Calculated properties

Cu2PbZrS4 (Pm)
functional: PET-OMat-S (machine-learned potential)
shear modulus (Hill average): 30.34 GPa
Young's modulus (Hill average): 77.87 GPa
Poisson's ratio (Hill average): 0.283
longitudinal speed of sound in a polycrystal: 4.213 km/s
transverse speed of sound in a polycrystal: 2.317 km/s
elastic Debye temperature: 281.7 K

ZrMo2Cr (#10)
functional: SevenNet-0 (machine-learned potential)
remark: doubtful: it relaxed to a cell whose proportions differ from the given one's by over 8%
shear modulus (Hill average): 18.34 GPa
Young's modulus (Hill average): 53.13 GPa
Poisson's ratio (Hill average): 0.448
longitudinal speed of sound in a polycrystal: 4.837 km/s
transverse speed of sound in a polycrystal: 1.482 km/s
elastic Debye temperature: 196.8 K

YScN2 (#12)
functional: PET-OMat-S (machine-learned potential)
shear modulus (Hill average): 126.9 GPa
Young's modulus (Hill average): 303.7 GPa
highest zone-centre vibration of the computed cell: 593.3 cm⁻¹
energy relative to the Cm order: -3.749 meV/atom
Poisson's ratio (Hill average): 0.196
longitudinal speed of sound in a polycrystal: 8.116 km/s

BaPbHf2O6 (#123)
functional: MACE-MPA-0 (machine-learned potential)
shear modulus (Hill average): 90.06 GPa
Young's modulus (Hill average): 229.3 GPa
elastic constant C11: 308.9 GPa
elastic constant C12: 101.7 GPa
elastic constant C13: 96.05 GPa
elastic constant C33: 309.0 GPa

TiNbSiGe (Pmmm)
functional: PET-OMat-S (machine-learned potential)
shear modulus (Hill average): 52.39 GPa
Young's modulus (Hill average): 139.5 GPa

InAlAsSb (#25)
functional: PET-OMat-S (machine-learned potential)
shear modulus (Hill average): 26.21 GPa
Young's modulus (Hill average): 66.72 GPa

Cu2ScGaO4 (#164)
functional: SevenNet-l3i5 (machine-learned potential)
shear modulus (Hill average): 47.20 GPa
Young's modulus (Hill average): 127.8 GPa
elastic constant C11: 191.4 GPa
elastic constant C12: 82.45 GPa
elastic constant C13: 106.7 GPa
elastic constant C33: 432.2 GPa

niobium monoarsenide (NbAs) (#109), on the lattice of NbP
functional: PBE
shear modulus (Hill average): 106.1 GPa
Young's modulus (Hill average): 279.3 GPa
elastic constant C11: 387.6 GPa
elastic constant C12: 232.0 GPa
elastic constant C13: 193.0 GPa
elastic constant C33: 300.1 GPa